La<sub>3</sub>Mg<sub>4</sub>Ir<sub>4</sub> (Immm, No. 71) by DFT-r2SCAN => G 28.2 GPa, E-modulus 76.4 GPa, transverse contraction ratio 0.36, ρ 9.03 g cm⁻³, inverse volume compressibility 88.2 GPa, elastic anisotropy (universal index) 0.66
vanadium antimonate (VSbO<sub>4</sub>) (P2<sub>1</sub>/c, No. 14) by DFT-r2SCAN => G 110 GPa, E-modulus 282 GPa, transverse contraction ratio 0.28, ρ 5.95 g cm⁻³, inverse volume compressibility 216 GPa, elastic anisotropy (universal index) 1.3 [experiment: VSbO4 (P42/mnm): density = 5980 kg/m³]
Mo<sub>2</sub>Ni<sub>6</sub>P<sub>3</sub> (Pmmn, No. 59) by DFT-r2SCAN => G 82.3 GPa, E-modulus 221 GPa, transverse contraction ratio 0.35, ρ 8.36 g cm⁻³, inverse volume compressibility 239 GPa, elastic anisotropy (universal index) 0.52 [experiment: Mo2Ni6P3 (orthorhombic): density = 7.63 g/cm³ (directly measured density)]
HoRuGe (Pnma, No. 62) by DFT-r2SCAN => G 52.4 GPa, E-modulus 139 GPa, transverse contraction ratio 0.33, ρ 10.2 g cm⁻³, inverse volume compressibility 136 GPa, elastic anisotropy (universal index) 0.34